Computed values

| Crystal | Space group | System | Method | Remark | Result |
|---|---|---|---|---|---|
| hafnium oxide (HfO₂) | - | O PKA, baddeleyite-type monoclinic phase with a < b < c and β = 99°, 192-atom cell, T = 0 K, one run, primary knock-on atom bonded to 4 Hf, launched with 42.8 eV at ~3° off [100] and 61° from head-on with a bonded neighbour, aimed to miss the O atom 2.8 Å ahead by 1.1 Å | r²SCAN molecular dynamics | - | distance between the recoiling atom and its original site 2.48 fs into the recoil 0.56 angstrom; distance between the recoiling atom and its original site 3.97 fs into the recoil 0.89 angstrom; distance between the recoiling atom and its original site 5.49 fs into the recoil 1.22 angstrom; distance between the recoiling atom and its original site 8.14 fs into the recoil 1.75 angstrom; distance between the recoiling atom and its original site 12.19 fs into the recoil 2.51 angstrom; distance between the recoiling atom and its original site 18.66 fs into the recoil 3.52 angstrom |
| Ti₂AlN | #194 | Mgᵢ diffusion | optB86b-vdW on r²SCAN geometries | not checked against measurements; a structure wasn't relaxed in its final electronic state | E_m in the (001) plane 0.31 eV; upper bound on the migration barrier for three-dimensional diffusion 7.15 eV; highest saddle-point energy along the Mg diffusion path relative to bulk Mg 3.52 eV |
| Ti₂AlC | #194 | Nᵢ diffusion, highest-D direction, (001) in-plane, exposed to NH₃ and H₂ each at 1 bar, Henrian behavior and no compound precipitation assumed | r²SCAN+rVV10 + harmonic transition-state theory on rescaled r²SCAN geometries and vibrations | not checked against measurements; reaching this path from the most stable site may cost more; beyond the dilute limit, so only a formal value | base-10 logarithm of the permeability in atoms per meter per second at 100 °C 17.0; base-10 logarithm of the permeability in atoms per meter per second at 400 °C 20.1; base-10 logarithm of the permeability in atoms per meter per second at 800 °C 21.8 |
| cubic BN (F-43m) with Se on 1.56% of the N sites (1.3×10²¹ cm⁻³) | - | periodic array of neutral dopants, at the undoped r2SCAN lattice, no spin-orbit coupling | LAK on r²SCAN geometries | not checked against measurements | electron–dopant coupling strength (RMS matrix element × cell volume, Δk = 1.74 Å⁻¹, 0.00 eV from the CB edge) 57 eV Å³ |
| gas-phase dissociation Hf(NMe2)3(SMe) → Hf(NMe2)3 + SMe | - | - | PBE0-D3(BJ)//ωB97X-D3(BJ) | not checked against measurements | bond dissociation energy at 0 K 4.02 eV |
| reaction Co(iPr-dad)2(g) + 2 SiH4(g) → CoSi2(s) + 4 CH3CCH(g) + 4 HCN(g) + 10 H2(g) | - | iPr-dad: 1,4-diisopropyl-1,4-diazabutadiene | rev-vdW-DF2 | this method missed its lab check, putting depositions too far uphill | electronic energy change of the reaction, ΔE 14.36 eV; free energy of reaction, ΔG_r, at 200 °C and a partial pressure of 1 bar for each gas 1.81 eV; free energy of reaction, ΔG_r, at 300 °C and a partial pressure of 1 bar for each gas -0.37 eV; free energy of reaction, ΔG_r, at 400 °C and a partial pressure of 1 bar for each gas -2.56 eV |
| MgO | Fm-3m | Mn on Mg's site, charge 0, spin 5/2, about Oh symmetry | r²SCAN on HSE06 geometries | - | net spin magnetization summed over all Mg sites 0.03 electrons; net spin magnetization summed over all Mn sites 4.54 electrons; net spin magnetization summed over all O sites 0.43 electrons |
| diamond cubic silicon | #227 | antimony–selenium complex (Sb_Si–Se_Si), lowest-energy structure taken separately for each charge | DD-r²SCAN | the pair may not be bound | lowest eigenvalue of the elastic dipole tensor in charge state +2, with the Fermi level at the VBM (positive for lattice expansion) 8.9 eV; intermediate principal value of the elastic dipole tensor (positive = expansive) for charge state +2, Fermi level at the VBM 8.9 eV; P_1 in the +2 charge state for E_F = E_v (elastic dipole principal values ordered P_1 ≥ P_2 ≥ P_3, positive for dilatation of the crystal) 16.1 eV |
| alpha-gallium nitride | - | tin–hydrogen complex (Sn_Ga–Hᵢ), charge +1, spin 1/2, about Cs symmetry, nucleus: N with 1 H at 1.03 Å and 3 Ga at 1.97 Å, 2.54 Å from the atom with the most spin | r²SCAN on HSE06 geometries | this charge is never the stable one | C_Q(¹⁴N) 1.70 MHz; spin density integrated over the atom's Voronoi cell 0.095 electrons |
| amorphous indium gallium zinc oxide with an atomic ratio of In:Ga:Zn = 2:3:1 | - | Zn atom (bonded to 5 O; 2.76 Å from the defect) at an O vacancy holding two H (charge +2; as one H on metal and a hydroxyl; the missing O was bonded to 1 In and 2 Ga; nearest metals Ga at 1.9 Å, In at 2.1 Å, Ga at 2.5 Å, In at 3.1 Å and Ga at 3.5 Å) | LAK on r²SCAN geometries | such values missed their lab check; a learned potential made the glass; the sign means little, as η is near 1 | ⁶⁷Zn quadrupolar coupling constant C_Q 17.2 MHz |
| F-terminated amorphous SiO₂ (4.1 F nm⁻²) | - | N atom (bonded to 3 H, and to Si of the surface; donating an H bond to F) of intact adsorbed NH3, coverage = 0.69/nm2 | PBEsol ΔSCF on r²SCAN+rVV10 geometries | its lab check passed, but had no case like this; one small patch, and a learned potential made the glass; the surface is metastable, as it has a lower form | BE(N 1s) relative to E_vac of the surface prior to adsorption (single-line experimental calibration) 407.31 eV |
| hydroxylated (0001) surface of α-Al₂O₃ with a bridging OH density of 15.3 nm⁻² | - | reaction O-AlMe(OiPr)* + H2O2 → O-Al(OMe)(OiPr)* + H2O (oxidant's insertion; following O-H* + AlMe2(OiPr) → O-AlMe(OiPr)* + CH4; the grafted Al is bonded to one O and one OH of the surface), slab model with a 1.37 nm² lateral cell | ωB97M-V//r²SCAN+rVV10 | not checked against measurements; its electronic state is in doubt | forward reaction barrier from the adsorbed state 1.24 eV; energy of the transition state above the separated reactants 0.29 eV; backward barrier from the adsorbed products 4.98 eV |
| bare Ru(0001) | - | N atom (bonded to H and 2 C, and to Ru of the surface) of intact adsorbed HNEtMe, coverage 0.99 per nm² | r²SCAN ΔSCF on r²SCAN+rVV10 geometries | its lab check passed, but had no case like this | N 1s core-level binding energy relative to E_F (calibrated against one experimental peak) 399.73 eV |
| amorphous InGaZnO₄ with 6.9 OH/nm² | - | band of the Ga-O stretch of O bonded to Ga and Si (mixed with the Si-O stretch of O bonded to Ga and Si; 2 modes per cell) at the reacting site after the step O-H* + O-SiH2(NEt2)* → (O)2SiH2* + HNEt2 (earlier: SiH2(NEt2)2 binds at O-H and loses NEt2 as HNEt2), computational cell 1.2 nm² in area | r²SCAN+rVV10 | such values missed their lab check in r2SCAN+rVV10; one small patch, and a learned potential made the glass; the product may have lower forms | ω_harm (lowest mode of the band) 535 cm^-1; maximum harmonic wavenumber among the band's modes 562 cm^-1; band position in the harmonic approximation with the electric vector perpendicular to the surface 559 cm^-1; infrared absorption wavenumber (harmonic approx., in-plane field) 543 cm^-1 |
| Pd₂Al₃ | #164 | D5_13, shear on the (112̄0) plane in the [0001] direction, remaining stresses relaxed to zero | r2SCAN | the indices depend on the axes' setting, which may be turned 180° about c from the usual one | strain perpendicular to the slip plane at a shear strain of 1.4% 0.0 %; strain perpendicular to the slip plane at a shear strain of 3.5% 0.1 %; strain perpendicular to the slip plane at a shear strain of 7% 0.3 %; strain perpendicular to the slip plane at a shear strain of 10.5% 0.6 %; strain perpendicular to the slip plane at a shear strain of 14% 1.0 %; strain perpendicular to the slip plane at a shear strain of 17.5% 1.2 % |
| Sn(NMe2)4 adsorbed on hydroxylated wurtzite ZnO(10-10), with 3.0 terminal OH, 3.0 bridging OH and 3.0 H2O per nm² | - | coverage 0.75 per nm², reacted: SnC8H25N4 (with H from the surface, on O) | rev-vdW-DF2//r²SCAN+rVV10 | not checked against measurements; other products may be lower | reactive adsorption energy from the gas (negative if exothermic) -1.28 eV |